Task: estimate the HSE06 result for a (100) slab of Ba8Ca (I4/mmm) (slab thickness = 12.8 Å).
Answer: calculated electronic band gap 0.0 eV

Q: What does r2SCAN+D3(BJ)-ATM give for Sb substituting for Sn in Ca3ZnAl3Sn2 (P31m) (1 in 12)?
A: The ΔE_sub is -0.5 eV.

Task: estimate the LDA result for a (0001) slab of Mg3Au2Ag2 (R-3m) (slab thickness = 20.1 Å) (remark: doubtful).
Answer: electronic density of states near the Fermi level (within about 0.2 eV) 0.261 states/eV per atom

Q: What does RS-DDH give for neutral Zr_Hf (site 2 of 4) in Hf4ZrS6Se4 (P3m1) (cell size N_atoms = 45)?
A: The calculated largest energy gap near the Fermi level is 1.361 eV and the calculated HOMO-LUMO energy gap ΔEHL is 1.361 eV.

Q: What does HSE06 give for Zr_Hf (11-fold site) in Hf2Ge (P-62m) (on 1 of 18 sublattice sites)?
A: The ΔE_sub is -0.3 eV.

Task: estimate the LAK result for Hf6CO2 (P-31m) (remark: doubtful: it includes the strain energy of another functional's geometry).
Answer: formation enthalpy -1.4 eV/atom

Task: estimate the r²SCAN result for K2TeS3 (P21/c).
Answer: formation enthalpy -0.9 eV/atom

Q: What does HSE06 give for neutral V_Al (site 3 of 4) in In4Al4PAs7 (R3m) (cell size N_atoms = 48)?
A: The calculated largest energy gap near the Fermi level is 0.287 eV, the calculated HOMO-LUMO energy gap ΔEHL is 0.000 eV and the maximum local spin moment is 0.075 μB.

Q: What does BLYP give for a (001) slab of Sr2Au (Pnnm) (slab thickness = 6.7 Å)?
A: The electronic density of states near the Fermi level (within about 0.2 eV) is 0.726 states/eV per atom.

Task: estimate the LDA result for neutral Ag_Ni in Ni3AgIn2 (P-6m2) (cell size N_atoms = 36).
Answer: electronic density of states near the Fermi level (within about 0.4 eV) 0.675 states/eV per atom

Q: What does PBEsol give for In_Cr in MgCrF6 (R-3) (on 1 of 4 sublattice sites)?
A: The ΔE_sub is 1.7 eV.

Task: estimate the SevenNet-0 (machine-learned potential) result for a (100) slab of Mn2FeCo (I-4m2) (slab thickness = 6.9 Å).
Answer: surface energy 1.8 J/m^2